## amorphous ternary oxide containing indium and gallium in a mole ratio of 1 to 2, 13 O atoms (those within 4 Å of the defect) at interstitial H (charge -1; as H on metal; nearest metals Ga at 1.5 Å, Ga at 2.5 Å, Ga at 3.0 Å, Ga at 3.1 Å and Ga at 3.3 Å)
r²SCAN results
remark: not checked against measurements; a learned potential made the glass; usually not the lowest form at this charge; without the cell's charged background, about 0.2 eV higher per unit of positive charge
average initial-state O 1s BE shift vs. the same atoms in the defect-free cell: -0.11 eV

## β-Ga₂O₃, Tc-on-Ga substitution, charge +3, spin 1/2, on the Ga site with 4 O at a mean 1.84 Å, about Cs symmetry, nucleus: Ga with 6 O at 1.91 to 2.20 Å, 3.49 Å from the atom with the most spin, mean of 2 alike
r2SCAN on HSE06 geometries results
⁶⁹Ga quadrupole coupling constant: 21.4 MHz
net unpaired spin inside the atomic Voronoi polyhedron: 0.000 electrons

## F-substituted rutile GeO₂ (P42/mnm) ([F] = 1.5×10²¹ cm⁻³, 2.08% of O sites), neutral dopants in a periodic supercell, undoped r2SCAN lattice parameters, without SOC
HSE06 on r2SCAN geometries results
remark: not checked against measurements
Fermi level position with respect to the conduction band edge (EF − Ec): 1.323 eV

## amorphous ternary oxide containing indium and zinc in a mole ratio of 1 to 5, O atom (bonded to 2 In and 2 Zn at 1.99 to 2.19 Å), defect-free quenched configuration #5
LAK on r2SCAN geometries results
remark: such values missed their lab check; a learned potential made the glass
nuclear quadrupole coupling constant C_Q of ¹⁷O: 2.12 MHz

## 4H-SiC (P63mc), Ti on Si's site next to interstitial N, in its lowest form at each charge
HSE06 results
remark: not checked against measurements
P_min (q = 0), lowest principal value of the elastic dipole tensor Pij (P > 0 for expansion): 9.1 eV
second-largest principal component of the elastic dipole tensor for charge state 0 (positive if the defect expands the lattice): 18.2 eV
largest principal value of the elastic dipole tensor in charge state 0 (positive for lattice expansion): 36.9 eV

## Ga vacancy near the GaN(1-100)/SiO₂ interface, 6.2 Å into the GaN from interface 2, at a site bonded to 4 N, Fermi level at the VBM of GaN, against α-Ga
HSE06 results
remark: one site in one model; a broken-symmetry spin state; a hybrid's energy for a metal is a doubtful reference; not checked against measurements
E_f (q = +1): 7.14 eV

## non-crystalline In–Ga–Zn oxide with [In]:[Ga]:[Zn] = 10:1:1, Ga atom (bonded to 4 O; 2.77 Å from the defect) at an O vacancy holding one H (charge +1; as H on metal; the missing O was bonded to 2 Ga and 1 Zn; nearest metals Ga at 1.8 Å, Zn at 1.9 Å, Ga at 2.8 Å, Ga at 3.2 Å and In at 3.5 Å)
HSE06 on r2SCAN geometries results
remark: such values missed their lab check; a learned potential made the glass; the sign means little, as η is near 1
nuclear quadrupole coupling constant C_Q of ⁷¹Ga: 18.3 MHz

## amorphous SiO₂ film with TiN(001) top and bottom electrodes and 1.7 × 10¹⁴ cm⁻² of extra oxygen, O atom (bonded to 1 Si at 1.62 Å and 1 La at 2.20 Å with an angle of 149°; bonded to the added La; 3.7 Å into the amorphous SiO2 from the electrode's outer plane) at La on Si's site (2.9 Å into the amorphous SiO2 from the electrode's outer plane) in a stack
PBEsol ΔSCF on r2SCAN geometries results
remark: atoms' shifts narrowly missed their lab check; one small model of the interface; atoms move off their sites; the shift's zero is unsure by a few tenths of an eV
O 1s BE shift (reference: mean peak position in defect-free amorphous SiO₂, 3–5.5 Å from the metal): -1.97 eV
frozen-orbital (initial-state) contribution to the O 1s BE shift relative to the mean line of defect-free amorphous SiO₂ at 3–5.5 Å from the metal: -0.91 eV
O 1s core-level shift due to final-state effects, taking as reference the mean line 3 to 5.5 Å from the metal in the defect-free amorphous SiO₂ layer: -1.06 eV

## [As(C₂H₄NO₂)(OH)₂](aq) + C₂H₅NO₂(aq) = [As(C₂H₄NO₂)₂(OH)](aq) + H₂O, ligand, in any protonation state: glycinate
ωB97M-V/SMD//B3LYP-D4 with 12 explicit outer waters plus a DLPNO-CCSD(T) correction found without them results
remark: not checked against measurements, and ωB97M-V/SMD's mean absolute error on binding constants is 2.5 log units; a species may have a lower form
log10(Keq) at T = 25 °C: -6.3

## clean (10-10)-oriented GaN surface, reaction PH3(g) → PH2* + H* (dissociative adsorption; PH2 goes to the Ga atom and H to the N atom) at two bonded surface atoms (bare Ga and bare N), lateral cell area of 1.32 nm²
transition-state theory on RPBE//r2SCAN+rVV10 results
remark: r2SCAN+rVV10 missed its lab check on barriers
log10 of the gas-surface reaction rate in s⁻¹ per free site at a reactant gas pressure of 1 Torr and 700 °C: 0.8
log10 of the gas-surface reaction rate in s⁻¹ per free site at a reactant gas pressure of 1 Torr and 900 °C: 1.2
log10 of the gas-surface reaction rate in s⁻¹ per free site at a reactant gas pressure of 1 Torr and 1100 °C: 1.6
log10(k/s⁻¹) from the adsorbed state at 700 °C: 9.6
log10(k/s⁻¹) from the adsorbed state at 900 °C: 10.2

## aqueous-phase intermediate of Ge-Si bond breaking in cluster Ge(OH)F₂-SiH₃ (SiGe model) by H2O, 3 further explicit waters, in pure water, associative path; at this point: adduct
ωB97M-V/SMD//B3LYP-D4 results
Ge-Si Wiberg bond order (bond to the leaving group): 0.91
IAO charge on the central Ge atom: 1.38 e
IAO-derived partial atomic charge on the Si being displaced: 0.42 e

## thermal ALD of Co on Co(0001) from Co(EtCp)2, then H2O, doses: 10 Pa for 2 s then 100 Pa for 10 s, with 5 s purges
a mean-field microkinetic model on optB88-vdW//rev-vdW-DF2 (worse than guessing on published processes) results
remark: this model missed its lab check; the model has no sink for the precursor's carbon, so any that stays limits growth; saturation is unsure, as dense layers rebuild the surface; self-limited growth
net Co atom uptake per ALD cycle at 300 °C: 1.3 atoms/nm²
net Co atom uptake per ALD cycle at 400 °C: 1.2 atoms/nm²

## W(CO)₅ + HBr → WHBr(CO)₅ (gas phase, oxidative addition)
CCSD(T)//ωB97X-D3(BJ) results
remark: the same calculation in ωB97M-V missed its lab check on activation energies; part of the path wasn't followed, so the barrier may be higher; its basis overbinds saddles with such heavy atoms, so the barrier is probably too low
TS enthalpy at 298 K relative to separated reactants (singlet pathway, step 1 of 2): -63.7 kJ mol⁻¹

## first intermediate of Sn–O bond scission in Sn(OH)₃-OSn(OH)₃ (SnO₂ cluster model) by H₃PO₄ in water, 1 further explicit water, etchant at 1 mol/L, a path on which the metal first binds the new group; at this point: with the bond whole and a new group other than water on the metal
B3LYP-D4/C-PCM results
d(Sn–O) for the bond to the leaving group: 1.973 angstrom

## Si₀.₅Ge₀.₅(100) surface with OH on the Si atom and H on the Ge atom of every dimer, on alternating sides of the dimer row, etch step (*GeH)(*Si)2Si(OH) + HBr(g) → (*GeH)(*Si)2SiBr + H2O(g) (HBr replacing OH), Si site with initial bond lengths Si–O 1.66 Å, Si–Si 2.35 and 2.36 Å, Si–Ge 2.47 Å, cleavage of the 1.66 Å bond, 1.22 nm² surface cell
HSE06-D3(BJ)//r2SCAN+rVV10 results
remark: its k-points omit Γ, so the gap may be too wide; one random arrangement of the alloy
position of the slab's lowest empty electronic level after the step and loss of any gaseous product (vacuum level set to zero): -3.30 eV

## a Si vacancy near the interface of SiO2 on relaxed Si0.5Ge0.5(001), 4.9 Å into the Si0.5Ge0.5 from interface 2, at a site bonded to 2 Ge + 2 Si
HSE06 results
remark: one site in one model; shallow levels aren't counted; the defect moves or rebonds away from this site; its rebonding leaves an atom further out short of a bond
thermodynamically stable charge state for EF at the Si₀.₅Ge₀.₅ valence band maximum: 0.00 e
most stable defect charge when the Fermi energy is at the bottom of the Si₀.₅Ge₀.₅ conduction band: -2 e